[r2SCAN] ZnAl6SiN8 in Pm, neutral Al interstitial, 32-atom cell (remark: doubtful): calculated largest gap near EF = 1.303 eV
[PBE] Si6C5Ge in Cm, neutral Si-on-C antisite (site 5 of 5), 24-atom cell: DOS within ~0.4 eV of EF = 0.090 states/eV per atom
[PBE+D3(BJ)] WMoSe2Te2 in P3m1: calculated largest gap near EF = 0.608 eV, calculated ε(lowest unoccupied) − ε(highest occupied) = 0.608 eV
[r2SCAN] BiSbSe₃ in R3m, two-dimensional structure, number of layers: 1 (remark: doubtful: it includes the strain energy of another functional's geometry): cleavage energy Ecl = 0.01 J m⁻²
[rigid-ion Morse (force field)] Mg3Zn2O5 in C2/m: bulk modulus B0 = 176 GPa
[r2SCAN] In3GaN4 in R3m, (11-20) surface, 8.6 Å film: calculated band gap = 0.69 eV
[PBE] Mg₆Se₂STe₃ in P6̄2m: enthalpy of formation = -1.00 eV/atom
[PBEsol] Na₄IrO₄ in I4/m: average volume per atom = 13.2 A^3/atom
[r2SCAN] (111) YPb₃ surface in Pm3̄m, thickness t = 17.0 Å: surface energy per unit area = 0.44 J m⁻²
[PBEsol] ordered CdTe₀.₇₅Se₀.₂₅ in P6₃mc: calculated band gap = 0.55 eV
[RPBE] (110) B2 FeRh surface, thickness t = 10.5 Å: DOS within ~0.2 eV of EF = 0.793 states/eV per atom, degree of spin polarisation around EF = -65.71 %, largest local magnetic moment (spin contribution) = 3.270 μ_B
[PBEsol] MoF₃ in R3̄c, substitutional W impurity at the Mo site, substitution level 1/8: unit-cell edge length a = 5.331 angstrom, length of lattice vector c = 14.33 angstrom, average distance from the dopant site to its 6 nearest neighbors = 2.026 angstrom, change in cell volume per atom = 0.155 %